Computed values

sphalerite zinc selenide, chlorine-hydrogen pair (Cl_Se–Hᵢ), charge 0, C2v symmetry, local vibrational mode: the 3rd highest of 4, a bend or wag of H across its bonds to Zn and Zn | HSE06 at r2SCAN's lattice | harmonic frequency calculated in the 64-atom host supercell with one k-point: 586 cm^-1
amorphous oxide with a metal composition of In:Ga:Zn = 2:3:1, nearest metal to an H on metal at an O vacancy holding two H (charge +2) | HSE06 ΔSCF on r2SCAN geometries (remark: not checked against measurements; a learned potential made the glass; without the cell's charged background, about 0.2 eV higher per unit of positive charge; some sites include a lasting rearrangement of the glass) | mean Ga 2p core-level binding-energy shift over 8 Ga sites (relative to the Ga mean in the defect-free film): 0.20 eV | Ga 2p binding energy minus its mean value in the defect-free film (minimum over 8 Ga sites): -0.17 eV | Ga 2p binding energy minus its mean over Ga atoms in the defect-free film, highest of 8 sites where the atom in question is Ga: 0.59 eV
ordered Hf₀.₅Zr₀.₅O₂ (Pc, no. 7), magnesium-tungsten pair (Mg_Hf–W_Hf), polar orthorhombic phase, Hf and Zr in alternate (001) planes, charge +1, spin 1/2, about C1 symmetry, nucleus: W with 7 O at 1.77 to 2.27 Å, part of the defect, 3.77 Å from the atom with the most spin | PBEsol on HSE06 geometries (remark: transition-metal guests' couplings missed their lab check; the isotropic part lacks core polarization) | dipolar hyperfine constant T(¹⁸³W) (A∥ = A_iso + 2T): -0.10 MHz
reaction AlCpCl* → Al(Cp)* + Cl* on Al/Cu-terminated θ-CuAl2(101) | RPBE//rev-vdW-DF2 (remark: the top lies below the separated reactants or products) | reaction barrier measured from the adsorbed reactant: -0.04 eV
hexagonal gallium nitride, scandium-vacancy pair (Sc_Ga–Va_Ga), charge 0, spin 3/2, about Cs symmetry, nucleus: N with 3 Ga at 1.92 to 1.94 Å, with the most spin, mean of 2 alike | DFT-HSE06 | a_iso(¹⁴N): 12.3 MHz | axial part b of the ¹⁴N hyperfine interaction (A∥ = a_iso + 2b): 12.4 MHz | ¹⁴N nuclear quadrupole coupling constant: 4.01 MHz | EFG asymmetry (V_xx − V_yy)/V_zz: 0.04 | net spin within the atom's Voronoi cell: 0.820 electrons | spin-up minus spin-down s occupation in the atom's PAW sphere: 0.023 electrons
otherwise passivated Si(110):H surface, reaction PH2* + H* → PH* + H2(g) (elimination from an adsorbed fragment; the group's H leaves with the other site's H) at two bonded surface atoms (Ge-PH2 and Ge-H), 1.25 nm² cell | rev-vdW-DF2//r2SCAN+rVV10 (remark: not checked against measurements; its electronic state is in doubt) | activation energy: 1.85 eV | overall kinetic barrier (largest E_later − E_earlier over all pairs of states, counting desorption): 1.99 eV
amorphous In-Ga oxide (In:Ga = 1:2), Ga atom (bonded to 5 O; to 4 O without the defect; 3.19 Å from the defect) at an O vacancy holding two H (charge +2; as one H on metal and a hydroxyl; the missing O was bonded to 3 Ga; nearest metals Ga at 1.8 Å, Ga at 2.3 Å, Ga at 2.7 Å, Ga at 3.0 Å and Ga at 3.0 Å) | DFT-r2SCAN (remark: such values missed their lab check; a learned potential made the glass) | ⁷¹Ga quadrupolar coupling constant C_Q: 18.6 MHz | electric-field-gradient (EFG) asymmetry η: 0.42
alpha-germanium selenide, germanium-site gold (Au_Ge), with the pure elements as reservoirs | rev-vdW-DF2 with HSE06 band edges (remark: not checked against measurements) | energy of defect formation with the Fermi level at the gap centre: 1.08 eV | energetically most favorable charge state, Fermi level halfway between VBM and CBM: -1 e
near-interfacial O_i defect in an a-Al₂O₃/a-SiO₂ stack, 0.9 Å into the amorphous Al2O3 from interface 2, bonded to 4 Al at charge +2, bonded to 4 Al at charge -2, Fermi level at the VBM of amorphous Al2O3, against O2 molecules | HISS (remark: one site in one model; the defect moves or rebonds away from this site; an unsure charge correction; not checked against measurements) | formation energy, charge state +2: -0.81 eV
aqueous Si-N bond scission in Si(NHSiH₃)₂(OH)-NHSiH₃ (a cluster representing silicon nitride) by H₃PO₄ in the presence of H₃O⁺, 3 further explicit waters, etchant at 1 mol/L, its parts already together, associative path | ωB97M-V/C-PCM//B3LYP-D4 (remark: this method missed its lab check; the change with temperature is unreliable; ωB97M-V's Si-N barriers are far below those from measured etch rates) | log10(k_Eyring/s⁻¹) per bond at 80 °C with 1 mol/L pre-associated etchant: 2.3 | log10(k_Eyring/s⁻¹) per bond at 160 °C with 1 mol/L pre-associated etchant: 2.3
amorphous SiO2 with 4.1 OH per nm², N atom (bonded to O and Si of the surface; accepting an H bond from O) of adsorbed atomic N, coverage 0.69 per nm² | PBEsol ΔSCF on r2SCAN+rVV10 geometries (remark: not checked against measurements; one small patch, and a learned potential made the glass; the surface is metastable, as it has a lower form; a bond of the surface opens; less sure, as electrons probably drifted into a level that the hole pulls down; about the mean of a spin-split line) | N 1s BE shift from N with 3 bonded H neighbors in NH₃ vapor: 0.07 eV
InAlP₂ (P-4m2) with 3.12% O substitution for P (6.8×10²⁰ cm⁻³), ordered alloy, periodic array of neutral dopants, at the undoped r2SCAN lattice, no spin-orbit coupling | DFT-r2SCAN (remark: not checked against measurements) | shift of the valence band maximum on doping, referenced to the host atomic cores: -0.054 eV | VBM spectral weight: 91 % | fraction of the valence band edge state on oxygen: 0.8 % | valence band edge spin splitting (minority minus majority): 0.011 eV | CBM energy of the doped crystal relative to the pristine CBM, after alignment at the host cores: 0.077 eV | retained spectral weight at the conduction band minimum (CBM): 86 %
additional C atom in a-Ti₃₅Si₂₂N₄₃, mean over cells, without zero-point energy | RPBE on rescaled r2SCAN geometries (remark: not checked against measurements; a cell of the glass isn't fully settled; the settled glass's own saddles weren't calculated, which makes the barrier unsure; for H in metallic glasses such barriers are mostly above the measured ones; a learned potential made the glass) | permeation activation energy E_perm per atom, with bulk diamond as carbon reference: 2.26 eV
all-amorphous HfO₂-on-In₂O₃ stack, O atom (bonded to 3 In at 2.03 to 2.16 Å; 3.0 Å from the defect's centre; 4.2 Å into the amorphous In2O3 from the interface) at an O vacancy (charge 0; 1.3 Å into the amorphous In2O3 from the interface) in a stack | PBEsol ΔSCF on HSE06 geometries (remark: atoms' shifts narrowly missed their lab check; one small model of the interface) | ΔE_B(O 1s) relative to the same atom in the defect-free system: 0.11 eV | contribution of initial-state effects to the oxygen 1s XPS shift compared with the same atom without the defect: 0.33 eV | O 1s chemical shift due to final-state effects, relative to the same atom in the defect-free system: -0.22 eV
aqueous cleavage of the Si-O bond of Si(OH)3-OB(OH)3⁻ (a cluster model of borosilicate glass) by F⁻ with NH4⁺, 3 further explicit waters, etchant at 1 mol/L, its parts already together, associative path | LC-ωPBE-D3(BJ)/SMD//B3LYP-D4 (remark: this method missed its lab check; the change with temperature is unreliable) | log10(k_Eyring/s⁻¹) per bond at 80 °C with 1 mol/L pre-associated etchant: 3.0
amorphous As2Se3, one triplet O2 molecule, at one cell's bottleneck, centred 1.95 Å from the nearest atom of the undisturbed glass, closest contact O to As 2.74 Å | transition-state theory on r2SCAN+rVV10 (remark: not checked against measurements; a learned potential made the glass; the search can miss sites where the gas takes an electron or reacts; the top is approximate, as no saddle converged; uncertain by an order of magnitude or more; a real film may be far more permeable) | log10(P in mol/m/s/Pa) for the given cell, dilute-gas regime, 25 °C: -26.8 | log10(P in mol/m/s/Pa) for the given cell, dilute-gas regime, 200 °C: -22.3 | log10(P in mol/m/s/Pa) for the given cell, dilute-gas regime, 400 °C: -20.0
wurtzite aluminum nitride, aluminum-site vanadium, net spin 2 μB at charge 0 and 3 μB at charge -1 | DFT-HSE06 | ΔQ in the one-dimensional configuration coordinate diagram (0/-1): 0.89 amu^½ Å | largest shift in atomic position between the relaxed 0 and -1 charge states: 0.10 Å
gold (Fm-3m, no. 225), La solute | optB86b-vdW on r2SCAN geometries (remark: the same calculation in r2SCAN missed its lab check on differences between solutes) | equilibrium vacancy-mechanism diffusion activation energy Q, measured from its lowest-energy site: 0.67 eV
OH-terminated m-ZrO₂(-111) (4.5 bridging OH nm⁻²), O atom (bonded to C and Al, and to Zr of the surface) of intact adsorbed AlMe2(OiPr), coverage 0.75 per nm² | HSE06 ΔSCF on r2SCAN+rVV10 geometries (remark: its lab check passed, but had no case like this; a bond of the surface opens) | O 1s core ionization energy (relative to the vacuum level of the surface with no adsorbate, calibrated using one experimental peak): 536.16 eV | O 1s BE shift from the substrate signal: 1.52 eV
a single Al adatom at a close-packed step of Ag(100) | transition-state theory on r2SCAN+rVV10 (remark: this method missed its lab check on barriers) | per-path rate constant for interlayer hopping down the step at 25 °C: 0.18 s⁻¹ | per-path rate constant for interlayer hopping down the step at 100 °C: 96 s⁻¹ | per-path rate constant for interlayer hopping down the step at 250 °C: 120000 s⁻¹ | per-path rate constant for interlayer hopping down the step at 400 °C: 6.5e+06 s⁻¹
clean rutile SnO₂ (110) surface, ordered monolayer of the carboxylic acid C13H26O2 (R-COOH → RCOO* + H*, R = dodecyl, H* on a surface anion), 4.66 molecules per nm², 2 per cell | BEEF-vdW on rev-vdW-DF2 geometries (remark: this kind of calculation missed its lab check; sensitive to the slab's thickness; such changes were mostly too negative; not every molecule is bonded to the surface; protons moved, so the layer isn't quite the equation's product) | vacuum level shift ΔE_vac on coating, excluding band bending: -2.06 eV
HCOOH* → HCO* + OH* on C₂H₅-precovered Ru(0001) (4.9 C₂H₅/nm²), 1.02 nm² cell | rev-vdW-DF2 (remark: not checked against measurements; the layer has a lower arrangement that the search missed; the search may have missed a lower arrangement of the layer) | reaction energy for separately adsorbed reactants and products: -0.31 eV
Cl atom transfer from adsorbed Al(C₂H₅)Cl₂ to the Al-terminated Ni₂Al₃(10-11) surface, leaving Al(C₂H₅)Cl* | r2SCAN+rVV10//rev-vdW-DF2 (remark: the same calculation in rev-vdW-DF2 missed its lab check) | reaction barrier measured from the adsorbed reactant: 0.44 eV | energy of the activated complex relative to the reactant in the gas phase: -2.08 eV
theta-Al2O3 (C2/m), Hf on Al's site next to Si on Al's site, charge +1, spin 1/2, on the Al site with 4 O at a mean 1.77 Å and the Al site with 6 O at a mean 1.93 Å, about Cs symmetry, nucleus: Hf with 6 O at 2.03 to 2.25 Å, part of the defect and with the most spin | PBEsol on HSE06 geometries (remark: hardly checked against measurements for such a metal; this charge is never the stable one; the orbital term is left out, and may be large; the isotropic part lacks core polarization) | isotropic component of the ¹⁷⁷Hf hyperfine tensor: 241 MHz | dipolar ¹⁷⁷Hf hyperfine coupling constant T (A∥ = a_iso + 2T): -10.4 MHz